Simulation summary

crystal & method & ΔE$_f$ [eV per atom] & experimental value \\
\hline
MoSi2-type Au$_2$Al & vdW-DF-cx & -0.35 & Au2Al (γ): formation enthalpy -104.7 kJ/mol \\